tetragonal Nb2OsB2 (P4/mnc, #128)
functional: DFT (PBEsol)
compression modulus: 306 GPa

rhombohedral Cd3ClF5 (R-3m, #166)
functional: r2SCAN+rVV10
compression modulus: 55 GPa

cubic ThBi (Pm-3m, #221)
functional: DFT (r2SCAN)
compression modulus: 74 GPa

orthorhombic La2BiCuS5 (Pnma, #62)
functional: DFT (r2SCAN)
compression modulus: 74 GPa